r²SCAN run on F on O's site in amorphous In-Zn oxide (In:Zn = 1:3), at an O site originally bonded to Zn at 1.97 Å, Zn at 1.99 Å, Zn at 2.06 Å, In at 2.22 Å (remark: a learned potential made the glass; not checked against measurements; one site in one model) finished: Fermi level, counted upwards from the conduction band minimum, at which the ion takes two electrons and parts into a neutral O vacancy and a distant ion (charge +1) = 1.16 eV
r²SCAN run on chlorine incorporated in place of oxygen in the amorphous InGaZnO4 network, at an O site originally bonded to Ga at 1.83 Å, Zn at 1.93 Å, Zn at 1.96 Å (remark: a learned potential made the glass; not checked against measurements; one site in one model; includes a lasting rearrangement of the glass) finished: Fermi level, counted upwards from the conduction band minimum, at which the ion takes two electrons and parts into a neutral O vacancy and a distant ion (charge +1) = 1.25 eV
HISS run on F_O in amorphous In-Ga-Zn-O (In:Ga:Zn = 1:2:1), at an O site originally bonded to Ga at 1.95 Å, Ga at 1.98 Å, Zn at 2.03 Å, In at 2.16 Å (remark: a learned potential made the glass; not checked against measurements; one site in one model) finished: Fermi level, counted upwards from the conduction band minimum, at which the ion takes two electrons and parts into a neutral O vacancy and a distant ion (charge +1) = 0.39 eV
HSE06 (relaxed in HSE06) run on Cl_O in amorphous In-Ga-Zn-O (In:Ga:Zn = 1:1:4), at an O site originally bonded to Zn at 1.97 Å, Zn at 1.97 Å, In at 2.08 Å, In at 2.48 Å (remark: a learned potential made the glass; not checked against measurements; one site in one model; includes a lasting rearrangement of the glass) finished: Fermi level, counted upwards from the conduction band minimum, at which the ion takes two electrons and parts into a neutral O vacancy and a distant ion (charge +1) = 0.31 eV
HSE06 (relaxed in HSE06) run on F on O's site in amorphous In-Ga-Zn oxide (In:Ga:Zn = 1:3:6), at an O site originally bonded to Ga at 1.82 Å, Zn at 1.87 Å, Zn at 1.94 Å (remark: a learned potential made the glass; not checked against measurements; one site in one model) finished: Fermi level, counted upwards from the conduction band minimum, at which the ion takes two electrons and parts into a neutral O vacancy and a distant ion (charge +1) = -0.12 eV
DD-PBE0 run on F_O in amorphous In-Ga-Zn-O (In:Ga:Zn = 4:1:1), at an O site originally bonded to In at 2.05 Å, In at 2.18 Å, In at 2.26 Å, In at 2.46 Å (remark: a learned potential made the glass; not checked against measurements; one site in one model) finished: Fermi level, counted upwards from the conduction band minimum, at which the ion takes two electrons and parts into a neutral O vacancy and a distant ion (charge +1) = 0.71 eV
DD-PBE0 run on F_O in amorphous In-Ga-Zn-O (In:Ga:Zn = 1:4:1), at an O site originally bonded to Ga at 1.85 Å, Ga at 1.90 Å, Ga at 2.13 Å, Zn at 2.20 Å (remark: a learned potential made the glass; not checked against measurements; one site in one model) finished: Fermi level, counted upwards from the conduction band minimum, at which the ion takes two electrons and parts into a neutral O vacancy and a distant ion (charge +1) = 0.02 eV
r²SCAN run on F_O in amorphous In-Ga-Zn-O (In:Ga:Zn = 5:1:6), at an O site originally bonded to In at 1.99 Å, In at 2.19 Å, In at 2.20 Å, In at 2.24 Å (remark: a learned potential made the glass; not checked against measurements; one site in one model) finished: Fermi level, counted upwards from the conduction band minimum, at which the ion takes two electrons and parts into a neutral O vacancy and a distant ion (charge +1) = 0.32 eV
r²SCAN run on F on O's site in amorphous In-Ga oxide (In:Ga = 1:2), at an O site originally bonded to Ga at 1.88 Å, Ga at 1.94 Å, Ga at 2.03 Å, Ga at 2.07 Å (remark: a learned potential made the glass; not checked against measurements; one site in one model) finished: Fermi level, counted upwards from the conduction band minimum, at which the ion takes two electrons and parts into a neutral O vacancy and a distant ion (charge +1) = 0.52 eV
r²SCAN run on Cl_O in amorphous In-Ga-Zn-O (In:Ga:Zn = 10:1:1), at an O site originally bonded to Ga at 1.84 Å, In at 2.04 Å, In at 2.14 Å (remark: a learned potential made the glass; not checked against measurements; one site in one model; includes a lasting rearrangement of the glass) finished: Fermi level, counted upwards from the conduction band minimum, at which the ion takes two electrons and parts into a neutral O vacancy and a distant ion (charge +1) = 0.61 eV
HSE06 (relaxed in HSE06) run on F_O in amorphous In-Ga-Zn-O (In:Ga:Zn = 1:3:2), at an O site originally bonded to Ga at 1.84 Å, Zn at 1.98 Å, Ga at 2.01 Å, Zn at 2.16 Å (remark: a learned potential made the glass; not checked against measurements; one site in one model) finished: Fermi level, counted upwards from the conduction band minimum, at which the ion takes two electrons and parts into a neutral O vacancy and a distant ion (charge +1) = 0.03 eV
HISS run on F on O's site in amorphous In-Ga-Zn oxide (In:Ga:Zn = 1:1:2), at an O site originally bonded to Zn at 1.93 Å, Zn at 2.01 Å, In at 2.08 Å, Zn at 2.11 Å (remark: a learned potential made the glass; not checked against measurements; one site in one model; includes a lasting rearrangement of the glass) finished: Fermi level, counted upwards from the conduction band minimum, at which the ion takes two electrons and parts into a neutral O vacancy and a distant ion (charge +1) = -0.30 eV